DFT results

| Crystal | Space group | Functional | Formation energy [eV per atom] |
|---|---|---|---|
| Sc3Ti2NbN6 | C2/m | DFT (r2SCAN) | -1.96 |
| CsBr4 | P21/c | r2SCAN+rVV10 | -0.89 |
| Sc2Fe5C4 | Fmmm | DFT (r2SCAN) | -0.05 |
| CmHTe | P-6m2 | DFT (r2SCAN) | -1.26 |
| YScPt2Ga4 | Amm2 | DFT (r2SCAN) | -0.98 |
| hilgardite-type Pb2B5O9I | - | DFT (r2SCAN) | -2.25 |
| La8NiSn2 | C2/m | DFT (r2SCAN) | -0.43 |
| Ti2MoC3 | Pnma | DFT (r2SCAN) | -0.68 |
| Mn6CN2 | P-31m | DFT (r2SCAN) | -0.32 |
| Zr5Zn3In | P63/mcm | DFT (r2SCAN) | -0.25 |
| SnOF2 | P21 | DFT (r2SCAN) | -2.23 |
| NaMgRhH6 | F-43m | DFT (r2SCAN) | -0.38 |
| Ba2Mo3O10 | C2/m | r2SCAN+U | -2.45 |
| Ni2Mn3O8 | C2/m | r2SCAN+U | -1.67 |
| Mn2CrAl | P4/mmm | DFT (r2SCAN) | -0.13 |
| ThTcBr | R-3m | r2SCAN+rVV10 | -0.95 |
| Tl2SrNpSe4 | P2/m | r2SCAN+rVV10 | -1.38 |
| SrPt4Ag | F-43m | DFT (r2SCAN) | -0.54 |
| Ti2AsSe6 | C2/m | r2SCAN+rVV10 | -0.86 |
| MnFe3B4 | Pmm2 | DFT (r2SCAN) | -0.33 |
| BaSrCaSeO6 | F-43m | DFT (r2SCAN) | -2.37 |
| C4H8F4MoN2O4Zn | P3121 | r2SCAN+rVV10 | -1.11 |
| Cs2MnAuBr6 | I4/mmm | r2SCAN+U+rVV10 | -1.27 |
| VFeB3 | Cmcm | DFT (r2SCAN) | -0.57 |
| Cs2RbTaPo4 | I-42m | r2SCAN+rVV10 | -0.72 |
| CaCoF4 | I41/a | r2SCAN+U | -3.29 |
| Zr4RhAg | Cmmm | DFT (r2SCAN) | -0.32 |
| Ag3Ga3Al2 | C2/m | DFT (r2SCAN) | 0.10 |
| YCuTe2 | P2/m | r2SCAN+rVV10 | -1.05 |
| NH4Zn4(NH3)(PO4)3 | P-1 | DFT (r2SCAN) | -1.62 |
| CaMg2Zn6 | Immm | DFT (r2SCAN) | -0.13 |
| MgMn4O8 | Imm2 | r2SCAN+U | -2.06 |